Calculated properties

Calculations on Pd3AgHg3 [C2/m] with PET-MAD-S 1.6 (machine-learned potential) yield an incompressibility of 116 GPa.

With HSE06, we obtain for YGa3Al2(10-10) surface [P-3m1, trigonal] (film thickness 7.8 Å) an average DOS within approximately ±0.2 eV of the Fermi level of 0.289 states/eV per atom.

With HSE06, we obtain for PdNi [P3m1, trigonal] (remark: doubtful: it includes the strain energy of another functional's geometry) a formation energy per atom of -0.12 eV atom⁻¹.

Calculations on a neutral vacant cadmium site (site 4 of 4) in ordered Cd0.5Hg0.125Zn0.375Se [Cm, monoclinic] (32-atom cell, μ_i = μ_i(pure element)) with MACE-MPA-0 (machine-learned potential) yield a formation energy E_f of 2.19 eV.

Calculations on Cu7Al [Fm-3m, cubic] with r2SCAN yield a lattice constant a of 7.225 Å.

Calculations on Pd7BiTe2(100) surface [I4/mmm, tetragonal] (film thickness 8.7 Å) with HSE06 (remark: doubtful: it includes the strain energy of another functional's geometry) yield a surface formation energy of 0.47 J/m².

With HISS, we obtain for the (001) surface of Pb2O3 [P21/c] (10.8 Å film) a calculated energy gap of 2.34 eV.

With PET-MAD-S 1.6 (machine-learned potential), we obtain for a neutral vacant calcium site (site 1 of 3) in SrCa5Ag6 [P2/m, monoclinic] (24-atom cell, μ_i = μ_i(pure element)) a formation energy E_f of 0.76 eV.